First-principles data

[MS-B86bl] SrCa2Au3 in P4/mmm: density of states within about 0.2 eV of the Fermi level = 0.658 states/eV per atom